Simulation summary

| crystal | space group | method | result |
|---|---|---|---|
| KAgGeF6 | P312 | DFT-r2SCAN | average Bader charge of K 0.93 e; average Bader charge of Ag 0.80 e; average Bader charge of Ge 2.79 e; average Bader charge of F -0.75 e |
| Hg4TeSe2S | I-42m | r2SCAN+rVV10 | average Bader charge of Hg 0.40 e; average Bader charge of Te -0.15 e; average Bader charge of Se -0.44 e; average Bader charge of S -0.58 e |
| orthorhombic thulium manganite | - | r2SCAN+U | average Bader charge of Tm 2.21 e; average Bader charge of Mn 1.80 e; average Bader charge of O -1.34 e |
| BaMg2P2 | P-3m1 | r2SCAN+rVV10 | average Bader charge of Ba 1.34 e; average Bader charge of Mg 1.60 e; average Bader charge of P -2.27 e |
| Li2ZnCoF6 | R3 | r2SCAN+U | average Bader charge of Li 0.92 e; average Bader charge of Zn 1.51 e; average Bader charge of Co 1.54 e; average Bader charge of F -0.82 e |
| NiRh2Sn6 | P2_1/c | DFT-r2SCAN | average Bader charge of Ni -0.48 e; average Bader charge of Rh -0.81 e; average Bader charge of Sn 0.35 e |
| SrMgSn | P-62m | DFT-r2SCAN | average Bader charge of Sr 1.32 e; average Bader charge of Mg 1.32 e; average Bader charge of Sn -2.64 e |
| Y2NiPdGa4 | Amm2 | DFT-r2SCAN | average Bader charge of Y 1.66 e; average Bader charge of Ni -0.80 e; average Bader charge of Pd -1.23 e; average Bader charge of Ga -0.32 e |
| NpO2(SO4) | P2_1/c | r2SCAN+U | average Bader charge of Np 3.01 e; average Bader charge of S 4.14 e; average Bader charge of O -1.19 e |
| Ruddlesden-Popper Sr3Cr2O7 | I4/mmm | r2SCAN+U | average Bader charge of Sr 1.60 e; average Bader charge of Cr 2.07 e; average Bader charge of O -1.28 e |
| Cs2ThSe3 | C2/m | r2SCAN+rVV10 | average Bader charge of Cs 0.77 e; average Bader charge of Th 2.25 e; average Bader charge of Se -1.27 e |
| SrAu5Ga2 | Immm | DFT-r2SCAN | average Bader charge of Sr 1.49 e; average Bader charge of Au -0.53 e; average Bader charge of Ga 0.59 e |
| Fr2Fe3S4 | Ibam | r2SCAN+rVV10 | average Bader charge of Fr 0.80 e; average Bader charge of Fe 0.97 e; average Bader charge of S -1.13 e |
| Eu5Pb3 | I4/mcm | DFT-r2SCAN | average Bader charge of Eu 1.11 e; average Bader charge of Pb -1.86 e |
| CuAgAuZn2 | Cmcm | DFT-r2SCAN | average Bader charge of Cu 0.14 e; average Bader charge of Ag -0.17 e; average Bader charge of Au -0.74 e; average Bader charge of Zn 0.38 e |
| LiBi4Nb3O14 | C2/c | DFT-r2SCAN | average Bader charge of Li 0.91 e; average Bader charge of Bi 2.00 e; average Bader charge of Nb 2.87 e; average Bader charge of O -1.25 e |
| IrSi64 | R-3m | DFT-r2SCAN | average Bader charge of Ir -1.63 e; average Bader charge of Si 0.03 e |
| Pd9InSb2 | P4/mmm | DFT-r2SCAN | average Bader charge of Pd -0.24 e; average Bader charge of In 0.81 e; average Bader charge of Sb 0.66 e |
| Nb3ZnN | Cmcm | DFT-r2SCAN | average Bader charge of Nb 0.94 e; average Bader charge of Zn -1.04 e; average Bader charge of N -1.78 e |
| Ag5HgCl12 | P-1 | r2SCAN+rVV10 | average Bader charge of Ag 0.84 e; average Bader charge of Hg 0.93 e; average Bader charge of Cl -0.43 e |
| NaH2ICl8 | C2/m | r2SCAN+rVV10 | average Bader charge of Na 0.88 e; average Bader charge of H 0.36 e; average Bader charge of I 1.80 e; average Bader charge of Cl -0.42 e |
| fcc scandium trihydride | - | DFT-r2SCAN | average Bader charge of Sc 1.74 e; average Bader charge of H -0.58 e |
| Zr2Mn3Ni4 | C2/m | DFT-r2SCAN | average Bader charge of Zr 1.54 e; average Bader charge of Mn -0.04 e; average Bader charge of Ni -0.74 e |
| YFeO4 | I4_1/amd | r2SCAN+U | average Bader charge of Y 2.31 e; average Bader charge of Fe 1.90 e; average Bader charge of O -1.05 e |